Ruddlesden–Popper Sr2LaMn2O7, neutral oxygen monovacancy (site 1 of 3), 48-atom cell by DFT-r2SCAN -> average outward displacement of the defect's nearest neighbors 0.024 angstrom, maximum atomic displacement in the host lattice 0.141 angstrom
Hf4SSe5Te2 in P3m1, neutral Te-on-Se antisite (site 2 of 5), 36-atom cell by r²SCAN+D3(BJ) -> average outward displacement of the defect's nearest neighbors 0.084 angstrom, maximum atomic displacement in the host lattice 0.100 angstrom
tetragonal Hf3TaRu4 in No. 123, neutral tantalum monovacancy, 32-atom cell by DFT-r2SCAN -> average outward displacement of the defect's nearest neighbors 0.025 angstrom, maximum atomic displacement in the host lattice 0.139 angstrom
tetragonal Ca2Pt4Zn3Sn in No. 115, neutral zinc monovacancy (8-fold site), 30-atom cell by DFT-r2SCAN -> average outward displacement of the defect's nearest neighbors 0.008 angstrom, maximum atomic displacement in the host lattice 0.140 angstrom
rhombohedral ordered Ta1.5Nb1.5Pt in No. 155, neutral niobium monovacancy, 32-atom cell by DFT-r2SCAN -> average outward displacement of the defect's nearest neighbors -0.033 angstrom, maximum atomic displacement in the host lattice 0.117 angstrom
NbWIr6 in P-6m2, neutral Ir vacancy (site 1 of 2), 24-atom cell by DFT-r2SCAN -> average outward displacement of the defect's nearest neighbors -0.023 angstrom, maximum atomic displacement in the host lattice 0.085 angstrom
shandite Co3Sn2Se2 in R-3m, neutral Co-on-Se antisite, 28-atom cell by DFT-r2SCAN -> average outward displacement of the defect's nearest neighbors -0.090 angstrom, maximum atomic displacement in the host lattice 0.090 angstrom
orthorhombic ordered Sc0.875Al0.125N in No. 47, neutral aluminum on the scandium site (site 4 of 4), 32-atom cell by DFT-r2SCAN -> average outward displacement of the defect's nearest neighbors -0.070 angstrom, maximum atomic displacement in the host lattice 0.090 angstrom